First-principles data

SnS2 in Fd-3m, no. 227 by DFT (r2SCAN) → mh* (Fröhlich model) 1.2 mₑ, Fröhlich-model mass m* of conduction electrons 0.44 mₑ